DFT results

H_i defect in amorphous In-Al-Zn oxide, cation ratio In:Al:Zn = 3:1:2 by DFT (r2SCAN) (remark: a learned potential made the glass; not checked against measurements; the RPA puts such levels lower in energy) → SD over samples of ε(+1/-1) (most stable site for each charge, hydride only at q = -1) 0.06 eV
bare Ru(0001), surface Ru atom (bonded to H and 9 Ru; level with the adsorbate-free surface's top heavy atom) beside intact adsorbed SiH2(NHtBu)2, coverage 0.63 per nm² by PBEsol ΔSCF on r2SCAN+rVV10 geometries (remark: its lab check passed, but had no case like this; at best metastable, as a reacted form is lower) → Ru 3d5/2 binding energy (referenced to the Fermi level, calibrated to one measured line) 279.70 eV, ΔBE(Ru 3d5/2) vs. the substrate peak -0.30 eV
the reaction NiO(iPr-dad)* → NiO* + iPr-dad* on Ni(111), iPr-dad: 1,4-diisopropyl-1,4-diazabutadiene by RPBE//rev-vdW-DF2 → energy barrier for the surface reaction from the adsorbed initial state 1.34 eV
amorphous In-Ga-Zn-O (In:Ga:Zn = 3:2:1), metal with a share of the trapped electrons at interstitial H (charge -1; with two electrons trapped on metals) by r2SCAN ΔSCF (remark: not checked against measurements; a learned potential made the glass; most sites may ionize in a larger cell; some sites include a lasting rearrangement of the glass; most sites are probably less stable than at charge +1) → 1-standard-deviation spread of the In 3d XPS chemical shift over the 45 sites at which that atom is indium 0.23 eV
m-hafnium(IV) oxide, tin-for-hafnium substitution next to a barium-for-hafnium substitution, in the q = -2 charge state by DFT (r2SCAN) (remark: such values missed their lab check) → initial-state O 1s core-level shift ΔE_B with respect to the perfect crystal for the atom at 1.1 Å from the defect centre -0.81 eV, initial-state O 1s core-level shift ΔE_B with respect to the perfect crystal for the atom at 2.1 Å from the defect centre -0.11 eV, initial-state O 1s core-level shift ΔE_B with respect to the perfect crystal for the atom at 2.2 Å from the defect centre -0.01 eV, initial-state O 1s core-level shift ΔE_B with respect to the perfect crystal for the atom at 2.8 Å from the defect centre -0.77 eV, initial-state O 1s core-level shift ΔE_B with respect to the perfect crystal for the atom at 3.1 Å from the defect centre -0.24 eV, initial-state O 1s core-level shift ΔE_B with respect to the perfect crystal for the atom at 3.3 Å from the defect centre -0.68 eV
gas-phase formation of Ga(CH₃)₂(PH₂) and CH₄ from Ga(CH₃)₃ and PH₃ by protonolysis by transition-state theory with Eckart tunneling on PBE0-D3(BJ)//ωB97X-D3(BJ) (remark: the same calculation in ωB97M-V missed its lab check on rates) → log10(k_∞/cm³ molecule⁻¹ s⁻¹) at 100 °C -25.7, log10(k_∞/cm³ molecule⁻¹ s⁻¹) at 200 °C -23.2, log10(k_∞/cm³ molecule⁻¹ s⁻¹) at 300 °C -21.4, log10(k_∞/cm³ molecule⁻¹ s⁻¹) at 400 °C -20.1
bare (111)-oriented aluminum surface, surface Al atom (bonded to 9 Al, and to Al of the adsorbate; 0.1 Å below the adsorbate-free surface's top heavy atom; one of 2 alike) beside the adsorbed product of the step AlCl3 → AlCl2* + Cl*, 0.91 nm⁻² coverage by r2SCAN+rVV10 (remark: the product may have lower forms) → length of the shortest aluminum–aluminum bond 2.75 Å, d_max(Al–Al) 2.97 Å, d(Al–Al) to the adsorbate 2.62 Å
Ni₂Si (dinickel silicide) (space group Pnma, orthorhombic), gallium-for-silicon substitution by PBEsol on r2SCAN geometries (remark: not checked against measurements) → Ga impurity formation energy, referenced to bulk Ga and bulk Si 0.59 eV
gas-phase reaction MoH2Cp2 + Si(OH)(CH3)(OSiH3)2 → MoH(OSi(CH3)(OSiH3)2)Cp2 + H2, second reactant: a molecular model of a silanol beside a methyl; surface modeled: a low-k organosilicate by transition-state theory with Eckart tunneling on PBE0-D3(BJ)//ωB97X-D3(BJ) (remark: not checked against measurements) → log10(k_∞/cm³ molecule⁻¹ s⁻¹) at 100 °C -39.8, log10(k_∞/cm³ molecule⁻¹ s⁻¹) at 200 °C -34.9, log10(k_∞/cm³ molecule⁻¹ s⁻¹) at 300 °C -31.6, log10(k_∞/cm³ molecule⁻¹ s⁻¹) at 400 °C -29.3
reaction Rh(CH2CHCHCH2)(Cp)* + O* → Rh(CH2CHCCH2)(Cp)* + OH* on Rh(211) precovered with 7.9 O per nm², surface cell area 1.78 nm² by harmonic transition-state theory on r2SCAN+rVV10//rev-vdW-DF2 (remark: the same calculation in rev-vdW-DF2 missed its lab check on clean surfaces' barriers; the layer rearranges into a higher form than its reference, and a lower one may exist; the barrier may be too high, as the path starts above the reactants' lowest state; the slab's lower magnetic state isn't used; may be too fast, as any rise to the separated fragments isn't counted) → log₁₀(k_1/s⁻¹), forward step, per site with θ = 1 for each adsorbed reactant, T = 200 °C -1.9, log₁₀(k_1/s⁻¹), forward step, per site with θ = 1 for each adsorbed reactant, T = 300 °C 0.8, log₁₀(k_1/s⁻¹), forward step, per site with θ = 1 for each adsorbed reactant, T = 400 °C 2.7
activated complex in the gas-phase protolytic reaction between WO(NH₂)₃Cl and NH₃ that yields WO(NH₂)₄ and HCl, singlet pathway by ωB97X-D3(BJ) → forming H–Cl bond length 1.40 Å, Mayer bond order of the incipient H···Cl bond 0.74
AlSb (aluminium antimonide) (space group F-43m, cubic), struck Sb lattice atom, E_PKA = 10.9 eV, single run, coordination 4 Al, 144-atom box, 0 K, recoil angle ≈3° to [-1-1-1] and 3° to a PKA-to-neighbor bond vector, impact parameter b = 0.1 Å for Al 2.7 Å ahead by r2SCAN molecular dynamics → PKA kinetic energy at t = 7.93 fs 10.26 eV, PKA kinetic energy at t = 10.72 fs 9.65 eV, PKA kinetic energy at t = 16.61 fs 7.69 eV, PKA kinetic energy at t = 23.36 fs 5.12 eV, PKA kinetic energy at t = 34.66 fs 2.59 eV, PKA kinetic energy at t = 50.39 fs 1.30 eV
wurtzite aluminium nitride, zirconium-for-aluminum substitution next to an oxygen-for-nitrogen substitution, most favourable atomic arrangement for each defect charge by hybrid DFT (HSE06) (remark: the spin is unsure; not checked against measurements) → lowest principal value of the force dipole tensor at defect charge q = 0 (positive when it dilates the crystal) 6.3 eV, middle principal value of the elastic dipole tensor P_ij at q = 0 (positive = expands the crystal) 12.0 eV, P_1 in the 0 charge state (elastic dipole principal values ordered P_1 ≥ P_2 ≥ P_3, positive for dilatation of the crystal) 18.1 eV
surface reaction Al(acac)Cl(ads) → AlCl(ads) + acac(ads) on the Al/Ru termination of RuAl(110), acac: acetylacetonate by optB88-vdW//rev-vdW-DF2 (remark: the same calculation in rev-vdW-DF2 missed its lab check; DFT didn't follow the whole path) → energy barrier for the surface reaction from the adsorbed initial state 0.69 eV
fifth transition state in the aqueous cleavage of the Si-N bond of Si(NH2)F2-N(SiH3)2 (a cluster model of silicon nitride) by H2PO4⁻, 3 further explicit waters, etchant at 1 mol/L, associative path; at this point: H transfer by B3LYP-D4/C-PCM → d(Si–N) for the bond to the leaving group 1.925 Å, absolute value of the imaginary frequency 999 cm⁻¹
a-GaZnO (Ga:Zn = 1:2), Zn atom (bonded to 4 O; 2.35 Å from the defect) at an O vacancy with one H 3.9 Å away (charge -1; as H on metal; the missing O was bonded to 4 Zn; the metals nearest to the vacant site are Zn at 1.6 Å, Zn at 1.8 Å, Zn at 1.9 Å, Zn at 2.1 Å and Zn at 2.9 Å) by DFT (r2SCAN) (remark: such values missed their lab check; a learned potential made the glass; it may ionize in a larger cell; metals trap two of the electrons, and in HSE06 such forms are almost never as stable as charge +1) → electric quadrupole interaction constant C_Q(⁶⁷Zn) 29.5 MHz, electric-field-gradient (EFG) asymmetry η 0.19
amorphous In-Ga-Zn oxide (In:Ga:Zn = 4:2:3), In atom (bonded to 6 O; 3.83 Å from the defect) at an O vacancy with one H 2.8 Å away (charge -1; as H on metal; the missing O was bonded to 3 In; the metals nearest to the vacant site are In at 1.9 Å, In at 2.0 Å, In at 2.5 Å, In at 3.1 Å and In at 3.2 Å) by HSE06 on r2SCAN geometries (remark: such values missed their lab check, which had only other elements; a learned potential made the glass; metals trap two of the electrons, and in HSE06 such forms are almost never as stable as charge +1) → ¹¹⁵In quadrupolar coupling constant C_Q -300 MHz
single Ti adatom on monolayer MoTe₂ by transition-state theory on HSE06//r2SCAN+rVV10 with r2SCAN+rVV10's prefactor (remark: the same calculation in r2SCAN+rVV10 missed its lab check on barriers) → surface-diffusion hop rate per path, lowest-barrier direction, 25 °C 580000 s⁻¹, surface-diffusion hop rate per path, lowest-barrier direction, 100 °C 1.5e+07 s⁻¹, surface-diffusion hop rate per path, lowest-barrier direction, 250 °C 5.8e+08 s⁻¹, surface-diffusion hop rate per path, lowest-barrier direction, 400 °C 4.5e+09 s⁻¹
splitting of SiICH₃* into CH₃* and SiI* on the silicon-terminated (021) face of ZrSi₂ (c the shortest axis, b the longest) by rev-vdW-DF2 → d_TS(C-Si), breaking bond 2.26 Å, ν‡ (magnitude of the imaginary frequency, fixed slab) 222 cm⁻¹, net atomic Bader charges summed over the adsorbate in the transition state -0.53 e, ΔZPE‡ (forward) -0.04 eV
Si(100)-(2×1), with one Br on each dimer atom, one impact of a neutral 25 eV Br atom, incident along the normal, on a line that passes 0.93 Å from Br 2.1 Å above the top and 0.70 Å from Si at the top, slab at 0 K, at the moment of the greatest force on the projectile by PBEsol on r2SCAN geometries (remark: not checked against measurements; one trajectory, not a mean) → P.E. w.r.t. the resting slab and a non-interacting projectile 8.16 eV
hydrogen grain boundary diffusion in fcc iridium at the Σ9 (221)[1-10] symmetric tilt GB by DFT (r2SCAN) (remark: this method missed its lab check) → migration activation energy E_m of the H interstitial along [1-10] 0.20 eV, migration activation energy E_m of the H interstitial along [11-4] 0.94 eV
hexagonal gallium mononitride, fluorine interstitial defect next to a germanium-for-gallium substitution, charge 0, Cs symmetry, local vibrational mode: the 4th highest of 8 found about its light atoms, mostly of atoms other than the defect's F, in a phonon gap by DFT (r2SCAN) (remark: further local modes may be missing) → mode kinetic energy fraction on N at 2.39 Å from the defect F atom (higher value of 2 such neighbors) 0.32, fractional contribution to the mode's kinetic energy from the smaller contributor of 2 nitrogen atoms 2.39 Å from the defect's fluorine 0.29, fraction of the mode's kinetic energy on a Ge atom 1.95 Å from the defect's F atom 0.05, fractional contribution to the kinetic energy of the mode from one nitrogen atom located 2.30 Å from the defect fluorine 0.04, kinetic energy distribution (KED) fraction for the F atom in the defect 0.03, fractional contribution to the kinetic energy of the mode from one nitrogen atom located 2.31 Å from the defect fluorine 0.03
amorphous In-Ga oxide (In:Ga = 1:5), In atom (bonded to 5 O; 3.88 Å from the defect) at interstitial H (charge -1; as H on metal; nearest metals Ga at 1.5 Å, Ga at 2.6 Å, Ga at 2.7 Å, In at 2.8 Å and Ga at 3.1 Å) by DFT (r2SCAN) (remark: not checked against measurements; a learned potential made the glass; usually not the lowest form at this charge; includes a lasting rearrangement of the glass; without the cell's charged background, about 0.2 eV higher per unit of positive charge; with the core hole its sign may differ) → initial-state chemical shift of the In 1s binding energy from its mean in the defect-free film 0.01 eV, initial-state In 1s core-level binding energy shift relative to the same atom in the defect-free structure 0.04 eV
α-cristobalite SiO2(101) with 4.9 single silanols per nm², band of the O-H stretch of OH bonded to Si (one mode per cell) at the reacting site before the step O-Ru(C5H5)(CO)2* + H2O → O-Ru(OH)(CO)2* + CpH (earlier: RuCpEt(CO)2 binds at O-H and loses Et as C2H6), 1.6 nm² cell by DFT (PBEsol) → average length of the stretching bonds 0.977 Å
near-interface N_O in an a-Al₂O₃/a-InGaZn₄O₇ stack, within a-InGaZn₄O₇, 2.2 Å beyond interface 1, first shell of 4 Zn by hybrid DFT (HSE06) (remark: one site in one model; a metastable level; the glass itself may hold the carrier; includes a wider rearrangement of the stack; not converged with the cell's size; this method missed its lab check) → thermodynamic transition level ε(+4/+3) relative to the valence band maximum of amorphous InGaZn₄O₇ 1.79 eV, E_CBM(a-InGaZn₄O₇) − ε(+4/+3) 0.68 eV, thermodynamic transition level ε(+4/+3) relative to the valence band maximum of amorphous Al₂O₃ 1.58 eV, E_CBM(a-Al₂O₃) − ε(+4/+3) 3.86 eV, thermodynamic transition level ε(+2/+1) relative to the valence band maximum of amorphous InGaZn₄O₇ 2.05 eV, E_CBM(a-InGaZn₄O₇) − ε(+2/+1) 0.42 eV
decomposition of Al(CH₃)₃Cl* to Al(CH₃)₃* + Cl* over aluminum-terminated Al₃Ta(110) with preadsorbed carbon (8.6 atoms/nm²), surface cell area 1.4 nm² by RPBE//rev-vdW-DF2 (remark: the surface itself rearranges; the layer rearranges into a lower form than its reference; the layer has a lower arrangement that the search missed; counts from the reactant's rearranged layer; may include a further rebuilding of the surface) → energy barrier for the surface reaction from the adsorbed initial state 0.33 eV
initially bare TiN(100), then modified (N replaced by 2 O: 8.4 per nm²), recoil ejection of TiO from the surface, kick along the outward normal to the group TiO as a whole with ligands that it shared with its neighbours, which has 1 Ti-N, 3 Ti-O and 2 O-Ti bonds to the surface and whose Ti lies 2.55 Å below the highest atom, 0.71 nm² cell at 0 K, one trajectory after a recoil of 12.57 eV by r2SCAN molecular dynamics → normal kinetic energy of TiO at 8.77 fs 11.14 eV, normal kinetic energy of TiO at 18.26 fs 9.21 eV, normal kinetic energy of TiO at 28.79 fs 6.67 eV, normal kinetic energy of TiO at 41.56 fs 4.33 eV, normal kinetic energy of TiO at 54.63 fs 2.85 eV, normal kinetic energy of TiO at 74.28 fs 1.76 eV
hydroxylated hexagonal La2O3(0001), with 10.0 OH per nm², band of the bend of OH bonded to three La (the 2nd highest in wavenumber of 3 such; one mode per cell) at the reacting site before the step O-HfCl3* + H2O → O-HfCl2(OH)* + HCl (earlier: HfCl4 binds at O-H and loses Cl as HCl), 1.2 nm² cell by DFT (PBEsol) (remark: not checked against measurements; one of several forms of this termination; less sure, as it couples to atoms that were held) → infrared intensity per cell for polarization perpendicular to the surface 24 km/mol
loss of one H atom from adsorbed CH₂CH to the surface, forming CH₂C* and H*, on Al-terminated NiAl(100) by harmonic transition-state theory on r2SCAN+rVV10//rev-vdW-DF2 (remark: the same calculation in rev-vdW-DF2 missed its lab check on barriers) → lg(k_fwd/s⁻¹) at 200 °C -1.2, lg(k_fwd/s⁻¹) at 300 °C 1.4, lg(k_fwd/s⁻¹) at 400 °C 3.2, 300 °C reverse rate constant per site at unit coverages, log10(k/s⁻¹) 2.3
SnSSe (Se-Sn-S from the bottom) on ZrS₂ bilayer with the top layer displaced halfway from the AbC AbC toward the AbC BcA stacking, stacking notation starts at the bottom, capitals mark anions, common in-plane lattice imposed on the layers by HSE06-D3(BJ) on r2SCAN+rVV10 geometries (remark: not checked against measurements) → potential step (top vacuum minus bottom vacuum) -308.7 mV
antipolar Pbca ZrO₂ (100) slab in vacuum (2 cation layers), clean slab, indexed to a 10.1 × 5.3 × 5.1 Å bulk cell by r2SCAN on r2SCAN+rVV10 geometries (remark: not checked against measurements; it may have no barrier to the lower form; only metastable) → γ_surf (mean of both faces) 1.73 J m⁻², energy with respect to the bulk monoclinic (P21/c) phase 1481.2 meV per cation, abs. face-to-face vacuum-level offset 0.00 eV
WC (tungsten monocarbide) (space group P-6m2, hexagonal), random substitution of tungsten by titanium, W-site fraction 6%, overall site fraction 2.9/100, no phonons, direction-averaged by PBEsol + Kubo-Greenwood (remark: the extrapolation to zero broadening is over 20% unsure) → residual resistivity ρ_0 32.8 μΩ-cm, concentration-normalised residual resistivity of the defects 11 μΩ cm per % of sites